First-principles data

Within r2SCAN, Zr2Ta2C3 [R-3m] is found to have an atomic volume of 13.4 Å³/atom.
Cu3Sb [P-3] was studied in r2SCAN, where its atomic volume equals 16.4 Å³/atom.
Within r2SCAN, CoIrGa2 [P4/mmm] is found to have an atomic volume of 13.1 Å³/atom.
W3TeS5 [Cmc21] was studied in r2SCAN+rVV10, where its atomic volume equals 19.8 Å³/atom.
La5Al3Ti3O18 [C2/m] was studied in HSE06, where its atomic volume equals 11.6 Å³/atom.
AcTaO4 [Pnma] was studied in HSE06, where its atomic volume equals 14.6 Å³/atom.
SrSn2O3 [Pcca] was studied in r2SCAN+rVV10, where its atomic volume equals 22.5 Å³/atom.
Within r2SCAN, LaMn2Ni3 [Cmmm] is found to have an atomic volume of 15.7 Å³/atom.